DFT results

With DFT-PBEsol, we obtain for the (110) surface of LiTiSi2O6 in C2/c (12.6 Å film) a work function φ of 3.33 eV. Calculations on vanadium at the Pt position in PtZrSe2Te2 in P-3m1 (1-in-4 replacement) with r2SCAN+rVV10 yield an a-axis length of 3.832 Å, a length of lattice vector c of 12.46 Å, an average bond length at the dopant site (6 nearest neighbors) of 2.723 Å and an atomic volume change ΔΩ/Ω0 of -0.018 %. With hybrid DFT (HSE06), we obtain for the (111) surface of Sc2CrH6 in Fm-3m (3.7 Å film) a z_max − z_min of the slab's atomic positions of 1.994 Å and a min. internuclear distance of 1.709 Å. With DFT (r2SCAN), we obtain for Zr at the Sc position in Sc2C in P-3m1 (1-in-18 replacement) an a-axis length of 3.322 Å, a length of lattice vector c of 5.646 Å, an average bond length at the dopant site (3 nearest neighbors) of 2.237 Å and an atomic volume change ΔΩ/Ω0 of -0.268 %.